DFT results

We ran rev-vdW-DF2 on TaSiP (space group #129) and found that its c33 is 413.2 GPa, its c44 is 90.05 GPa, its ν_VRH is 0.234, its polycrystalline longitudinal sound velocity is 6.153 km/s, its polycrystalline transverse sound velocity is 3.627 km/s and its Debye temperature from elastic constants is 482.8 K.

We ran PBEsol on La2CuAl3 (space group P3m1) and found that its c33 is 51.14 GPa, its c44 is 48.80 GPa, its ħω_p (directional average) is 2.875 eV, its ab-plane unscreened plasma frequency is 3.102 eV, its bulk resistivity × MFP, directional mean is 21.97 10⁻¹⁶ Ω m² and its basal-plane ρλ is 18.95 10⁻¹⁶ Ω m².

When Mg2Zn3Se5 (space group #139) is calculated with PBEsol, the c33 is 128.2 GPa, the c44 is 39.68 GPa, the ν_VRH is 0.264, the polycrystalline longitudinal sound velocity is 4.807 km/s, the polycrystalline transverse sound velocity is 2.721 km/s and the Debye temperature from elastic constants is 337.1 K.

We ran PBEsol on Sc3NiAl3Si2 (space group #189) and found that its c33 is 204.9 GPa, its c44 is 109.9 GPa, its ν_VRH is 0.203, its polycrystalline longitudinal sound velocity is 7.740 km/s, its polycrystalline transverse sound velocity is 4.725 km/s and its Debye temperature from elastic constants is 614.6 K.

When Ba2RuRhSi2 (space group #115) is calculated with PBEsol, the c33 is 9.41 GPa, the c44 is 9.43 GPa, the ν_VRH is 0.193, the polycrystalline longitudinal sound velocity is 3.063 km/s, the polycrystalline transverse sound velocity is 1.890 km/s and the Debye temperature from elastic constants is 209.5 K.

When HfNbZn6 (space group P4/mmm) is calculated with PBEsol, the c33 is 177.9 GPa, the c44 is 88.58 GPa, the ν_VRH is 0.287, the polycrystalline longitudinal sound velocity is 4.798 km/s, the polycrystalline transverse sound velocity is 2.622 km/s and the Debye temperature from elastic constants is 352.1 K.

When Al2CS (space group I-42d) is calculated with PBEsol, the c33 is 169.6 GPa, the c44 is 94.21 GPa, the ν_VRH is 0.260, the polycrystalline longitudinal sound velocity is 8.766 km/s, the polycrystalline transverse sound velocity is 4.991 km/s and the Debye temperature from elastic constants is 667.0 K.

We ran PBEsol on V5RhAl2 (space group #115) and found that its c33 is 386.4 GPa, its c44 is 79.76 GPa, its ν_VRH is 0.282, its polycrystalline longitudinal sound velocity is 7.043 km/s, its polycrystalline transverse sound velocity is 3.880 km/s and its Debye temperature from elastic constants is 543.8 K.

Measurements on SrSO4 (celestite, Pnma) find a Poisson's ratio of 0.38, a longitudinal speed of sound of 5.28 km/s (isotropic polycrystalline average) and a transverse speed of sound of 2.33 km/s. When SrSO4 (space group I41/amd) is calculated with PBEsol, the c33 is 198.5 GPa, the c44 is 30.55 GPa, the ν_VRH is 0.365, the polycrystalline longitudinal sound velocity is 5.117 km/s, the polycrystalline transverse sound velocity is 2.359 km/s and the Debye temperature from elastic constants is 328.9 K.

We ran PBEsol on TaRh2Al3 (space group #123) and found that its c33 is 254.5 GPa, its c44 is 127.4 GPa, its ν_VRH is 0.281, its polycrystalline longitudinal sound velocity is 5.940 km/s, its polycrystalline transverse sound velocity is 3.280 km/s and its Debye temperature from elastic constants is 449.4 K.

When TlHgRhI6 (space group P312) is calculated with revPBE0, the c33 is 11.32 GPa, the c44 is 3.38 GPa, the ν_VRH is 0.366, the polycrystalline longitudinal sound velocity is 1.727 km/s, the polycrystalline transverse sound velocity is 0.795 km/s and the Debye temperature from elastic constants is 76.25 K.

When Ta2WN3 (space group #190) is calculated with PBEsol, the c33 is 635.0 GPa, the c44 is 161.5 GPa, the ν_VRH is 0.315, the polycrystalline longitudinal sound velocity is 5.952 km/s, the polycrystalline transverse sound velocity is 3.093 km/s and the Debye temperature from elastic constants is 462.8 K.

We ran PBEsol on BaPdO3 (space group #148) and found that its c33 is 117.8 GPa, its c44 is 40.05 GPa, its ν_VRH is 0.396, its polycrystalline longitudinal sound velocity is 4.576 km/s, its polycrystalline transverse sound velocity is 1.902 km/s and its Debye temperature from elastic constants is 259.3 K.

When HfTaNb2N4 (space group P4mm) is calculated with PBEsol, the c33 is 585.4 GPa, the c44 is 95.48 GPa, the ν_VRH is 0.293, the polycrystalline longitudinal sound velocity is 6.737 km/s, the polycrystalline transverse sound velocity is 3.647 km/s and the Debye temperature from elastic constants is 549.5 K.

When NbBSe (space group R-3m) is calculated with rVV10, the c33 is 80.60 GPa, the c44 is 19.10 GPa and the ν_VRH is 0.242.

When Sr4IrAu (space group #123) is calculated with PBEsol, the c33 is 76.41 GPa, the c44 is 6.94 GPa, the ν_VRH is 0.327, the polycrystalline longitudinal sound velocity is 2.944 km/s, the polycrystalline transverse sound velocity is 1.492 km/s and the Debye temperature from elastic constants is 155.8 K.

When VNbCN (space group #166) is calculated with PBEsol, the c33 is 530.6 GPa, the c44 is 172.7 GPa, the ν_VRH is 0.267, the polycrystalline longitudinal sound velocity is 8.692 km/s, the polycrystalline transverse sound velocity is 4.899 km/s and the Debye temperature from elastic constants is 759.4 K.

When Hf4RhPd (space group #123) is calculated with PBEsol, the c33 is 184.1 GPa, the c44 is 79.73 GPa, the ħω_p (directional average) is 4.351 eV, the ab-plane unscreened plasma frequency is 4.588 eV, the Drude ħω_p (c-axis component) is 3.833 eV and the bulk resistivity × MFP, directional mean is 11.99 10⁻¹⁶ Ω m².

We ran r2SCAN on La2O2Te (space group I4/mmm) and found that its c33 is 106.1 GPa, its c44 is 21.13 GPa, its ν_VRH is 0.290, its polycrystalline longitudinal sound velocity is 4.301 km/s, its polycrystalline transverse sound velocity is 2.339 km/s and its Debye temperature from elastic constants is 275.6 K.

We ran PBEsol on SrAgAuGe2 (space group #119) and found that its c33 is 129.1 GPa, its c44 is 39.27 GPa, its ν_VRH is 0.308, its polycrystalline longitudinal sound velocity is 3.783 km/s, its polycrystalline transverse sound velocity is 1.993 km/s and its Debye temperature from elastic constants is 241.1 K.

We ran HISS on Ti5Nb (space group #191) and found that its c33 is 339.1 GPa, its c44 is 77.54 GPa, its highest zone-center phonon frequency of the computed cell is 341.2 1/cm, its ν_VRH is 0.272, its polycrystalline longitudinal sound velocity is 6.796 km/s and its polycrystalline transverse sound velocity is 3.805 km/s.

We ran PBEsol on TiNbSiC (space group P63mc) and found that its c33 is 344.1 GPa, its c44 is 160.6 GPa, its ν_VRH is 0.283, its polycrystalline longitudinal sound velocity is 7.620 km/s, its polycrystalline transverse sound velocity is 4.192 km/s and its Debye temperature from elastic constants is 590.7 K.

We ran HSE06 on V4MoC4 (space group I4/m) and found that its c33 is 638.9 GPa, its c44 is 168.3 GPa, its ν_VRH is 0.216, its polycrystalline longitudinal sound velocity is 8.795 km/s, its polycrystalline transverse sound velocity is 5.293 km/s and its Debye temperature from elastic constants is 814.9 K.

We ran PBEsol on TaNb2TiN4 (space group P3m1) and found that its c33 is 810.0 GPa, its c44 is 188.5 GPa, its ν_VRH is 0.232, its polycrystalline longitudinal sound velocity is 8.038 km/s, its polycrystalline transverse sound velocity is 4.748 km/s and its Debye temperature from elastic constants is 718.0 K.

When Ge5C3 (space group #121) is calculated with PBEsol, the c33 is 235.8 GPa, the c44 is 134.2 GPa, the ν_VRH is 0.192, the empirical Vickers hardness estimate is 16.17 GPa, the polycrystalline longitudinal sound velocity is 6.927 km/s and the polycrystalline transverse sound velocity is 4.278 km/s.

We ran PBEsol on MgGeTeO6 (space group #149) and found that its c33 is 158.9 GPa, its c44 is 53.46 GPa, its ν_VRH is 0.267, its polycrystalline longitudinal sound velocity is 6.417 km/s, its polycrystalline transverse sound velocity is 3.620 km/s and its Debye temperature from elastic constants is 540.5 K.

When Pb3Si4 (space group #166) is calculated with PBEsol, the c33 is 96.38 GPa, the c44 is 24.08 GPa, the ν_VRH is 0.273, the polycrystalline longitudinal sound velocity is 3.720 km/s, the polycrystalline transverse sound velocity is 2.078 km/s and the Debye temperature from elastic constants is 226.7 K.

We ran PBEsol on Ca2La4Hf2ON (space group #139) and found that its c33 is 99.53 GPa, its c44 is 39.45 GPa, its ν_VRH is 0.270, its polycrystalline longitudinal sound velocity is 3.911 km/s, its polycrystalline transverse sound velocity is 2.194 km/s and its Debye temperature from elastic constants is 251.1 K.

When CsLiZnO2 (space group #119) is calculated with PBEsol, the c33 is 85.51 GPa, the c44 is 12.44 GPa, the ν_VRH is 0.286, the polycrystalline longitudinal sound velocity is 4.183 km/s, the polycrystalline transverse sound velocity is 2.291 km/s and the Debye temperature from elastic constants is 309.5 K.

We ran PBEsol on Co2Ga2Ge (space group P-3m1) and found that its c33 is 306.8 GPa, its c44 is 76.76 GPa, its ħω_p (directional average) is 4.721 eV, its ab-plane unscreened plasma frequency is 5.074 eV, its Drude ħω_p (c-axis component) is 3.920 eV and its bulk resistivity × MFP, directional mean is 9.889 10⁻¹⁶ Ω m².

When Ir5Au (space group #123) is calculated with PBEsol, the c33 is 454.3 GPa, the c44 is 153.2 GPa, the ν_VRH is 0.293, the polycrystalline longitudinal sound velocity is 4.933 km/s, the polycrystalline transverse sound velocity is 2.670 km/s and the Debye temperature from elastic constants is 363.5 K.

We ran PBEsol on Ta4Ru3 (space group #191) and found that its c33 is 454.3 GPa, its c44 is 58.00 GPa, its ν_VRH is 0.349, its polycrystalline longitudinal sound velocity is 4.986 km/s, its polycrystalline transverse sound velocity is 2.401 km/s and its Debye temperature from elastic constants is 318.7 K.